Calculated properties

Within PBEsol, Lu- and Ta-codoped o-HfO2 (Pca2₁), Lu at 12.5% and Ta at 12.5% of the cation sublattice (fully relaxed, one Hf24Lu4Ta4O64 SQS, uniform switching through the tetragonal P4_2/nmc structure) (remark: not checked against measurements) is found to have a switching barrier of 66.2 meV per formula unit, an energy of the reversed state relative to the start, with the dopants left in place of -1.3 meV per formula unit and a spontaneous polarization (half the charge switched along c) of 54.3 μC/cm².
the HfF3 + HF abstraction channel of the gas-phase H + HfF4 reaction was studied in PBE0-D3(BJ)//ωB97X-D3(BJ) (remark: the same calculation in ωB97M-V missed its lab check on transition metals' reaction enthalpies; strong spin-orbit coupling is left out), where its reaction enthalpy at 298 K equals 93.9 kJ/mol.
Within HSE06, an O vacancy with added NH near the interface of amorphous SiO2 on amorphous InGaZnO4 (in the amorphous InGaZnO4, 3.3 Å away from interface 1) (remark: one site in one model; a metastable level; the glass itself may hold the carrier; this method missed its lab check) is found to have a transition level above valence band of amorphous InGaZnO4 (+1/0) of 0.95 eV.
Within rev-vdW-DF2, an ordered monolayer of the phosphonic acid C8H19O3P (R-PO(OH)2 → RPO3H* + H*, R = octyl, H* on a surface anion) on bare rutile TiO2(110) (remark: not checked against measurements; sensitive to the slab's thickness; a small difference, which magnifies errors; at one density or more, protons moved, so the layer isn't quite the equation's product) is found to have a reaction energy per added molecule (on going from 2.61 to 3.49 per nm², negative if favourable) of -2.3 eV.